DFT results

copper(I) hydride (CuH) in P6₃mc, neutral Cu-site vacancy (VCu), copper-rich, 48 atoms/cell / vdW-DF2 (remark: doubtful: it includes the strain energy of another functional's geometry) / E_f: -0.54 eV
GaInO3 in R-3, (0001) surface, 14.1 Å film / DFT (LDA) / electron affinity (EA): 4.79 eV
CoNi₃Si₈ in Cmmm, As substitutional on Si (AsSi) (next to 2 Co, 2 Ni and 6 Si), 1 of 16 replaced / DFT (LDA) / substitution energy: 1.11 eV
GeSi₂N₄ in P2₁/m / DFT-PBE / cell volume per atom: 11.4 Å³/atom
In₂GaP₃ in Imm2 / GLLB-SC / calculated energy gap: 1.99 eV
BiSbSe₂I₂ in P2₁/m, 2D slab, 2-layer slab / HSEsol / calculated E_g (direct): 2.005 eV
hexagonal perovskite rubidium nickel chloride, neutral Cl-site vacancy (VCl), 30-site supercell / DFT-r2SCAN / calculated occupied-unoccupied gap: 0.536 eV
TiCuAl in P3m1, Zn substitutional on Cu (ZnCu), 11.1% Zn substitution / DFT-PBE / a-axis length: 2.775 Å / c: 6.786 Å / mean distance between the dopant and its 12 nearest neighbours: 2.772 Å / per-atom volume change ΔV/V_0: 0.576 %
quartz (silicon dioxide) in P3₁21 / HSE03 / calculated energy gap: 7.13 eV [experimental value: band gap 9.0 eV (quartz, approximate)]
NaAg₂Al₃O₆ in C2/m / r2SCAN+D4 / highest Γ-point phonon frequency of the simulation cell: 638.7 cm⁻¹
cesium iodide (CsI), film, in (001) orientation,, approx. thickness 8 Å, Tl instead of the outermost Cs / HSE03 / electron affinity (EA): 2.57 eV
TaNb₃C₄ in Pmm2, vanadium substitutional on Ta, 1 of 4 replaced / DFT-r2SCAN (remark: doubtful: it includes the strain energy of another functional's geometry) / substitution energy: 0.62 eV
Ga₂AlAs₃ in Imm2, (010) facet, 6.0 Å slab / MS2 / valence band maximum below the vacuum level: 5.47 eV
ReFe₃, film, in (0001) orientation,, thickness ≈ 10 Å, indexed as {0001} in the underlying hexagonal cell / DFT-PBEsol (remark: doubtful) / work function Φ: 5.26 eV
CdZn₁₁ in Pmm2, neutral Zn-site vacancy (VZn) (site 4 of 7), 24-site supercell / DFT-PBE (remark: doubtful) / average DOS within approximately ±0.4 eV of the Fermi level: 0.301 states/eV per atom
rock-salt RbBr in Fm-3m, (001) surface, 13.6 Å film / PET-MAD-S 1.6 (machine-learned potential) / E_surf: 0.13 J m-2
CsRbNa₄B₂O₆ in Pmm2 / DFT-PBEsol (remark: doubtful: it includes the strain energy of another functional's geometry) / formation enthalpy: -1.98 eV atom⁻¹
Cu2InGaSe4 in I-4, Si substituting for Ga, 1 in 4 / PBE+D3(BJ) (remark: doubtful: it includes the strain energy of another functional's geometry) / substitution energy: 1.68 eV
cadmium metastannate (CdSnO₃) in C2/m, (100) facet, 11.6 Å slab / HSE06@PBE / valence band maximum below the vacuum level: 8.23 eV
tungsten digermanide (WGe₂) in I4/mmm, (001) facet, 12.4 Å slab / rVV10 (remark: doubtful: it includes the strain energy of another functional's geometry) / E_surf: 1.49 J m-2
rock-salt strontium selenide, (110) facet, 6.6 Å slab / DFT (LDA) / valence band maximum below the vacuum level: 3.97 eV
TiWSi4 in F222, (110) surface, 8.0 Å film / DFT-PBE / average DOS within approximately ±0.2 eV of the Fermi level: 0.490 states/eV per atom
Zn₆SeSTe₄ in C222 / PET-OMAD-S (machine-learned potential) / formation enthalpy: -0.49 eV atom⁻¹
iron (Fe) in Fm3̄m, (001) facet, 8.5 Å slab / DFT-r2SCAN (remark: doubtful) / work function Φ: 4.96 eV [experimental value: Fe (Im-3m): work function 4.4 eV ((001) face, approximate value)]